First-principles data

With r2SCAN, we obtain for Ga-doped 4H-SiC (P6₃mc, 0.781% of Si sites substituted, 3.8×10²⁰ cm⁻³) (periodic array of neutral dopants, site beside 4 C (hexagonal), at the undoped r2SCAN lattice, site symmetry 3m) (remark: not checked against measurements; another form is close in energy, and other methods may prefer it) an avg. NN bond length at the Ga atom of 1.999 Å, a length of the shortest bond to gallium of 1.990 Å, a maximum Ga–ligand bond length of 2.002 Å, a distance of Ga from the ideal lattice position of 0.01 Å, an average distance from the original host atom to its nearest neighbors before substitution of 1.888 Å and an average relative lattice constant change expected on relaxing the supercell of 0.054 %.
With r2SCAN, we obtain for Ga-doped SiGe (F-43m, 3.7×10²⁰ cm⁻³, 1.56% of Ge sites substituted) (ordered alloy, periodic array of neutral dopants, at the undoped r2SCAN lattice, site symmetry -43m) (remark: not checked against measurements) an avg. NN bond length at the Ga atom of 2.381 Å, a distance of Ga from the ideal lattice position of 0.00 Å and an average distance from the original host atom to its nearest neighbors before substitution of 2.402 Å.
With r2SCAN, we obtain for Ga-doped 4H-SiC (P6₃mc, 1.56% of Si sites substituted, 7.6×10²⁰ cm⁻³) (periodic array of neutral dopants, site beside 4 C (hexagonal), at the undoped r2SCAN lattice, site symmetry 3m) (remark: not checked against measurements; another form is close in energy, and other methods may prefer it) an avg. NN bond length at the Ga atom of 1.998 Å, a length of the shortest bond to gallium of 1.993 Å, a maximum Ga–ligand bond length of 2.000 Å, a distance of Ga from the ideal lattice position of 0.01 Å, an average distance from the original host atom to its nearest neighbors before substitution of 1.888 Å and an average relative lattice constant change expected on relaxing the supercell of 0.107 %.
With r2SCAN, we obtain for gallium-doped P6₃mc ZnO with 1.39% substitution on the zinc sublattice (5.9×10²⁰ dopant atoms/cm³) (periodic array of neutral dopants, at the undoped r2SCAN lattice, site symmetry 3m) (remark: not checked against measurements) an avg. NN bond length at the Ga atom of 1.872 Å, a length of the shortest bond to gallium of 1.871 Å, a maximum Ga–ligand bond length of 1.876 Å, a distance of Ga from the ideal lattice position of 0.00 Å and an average distance from the original host atom to its nearest neighbors before substitution of 1.973 Å.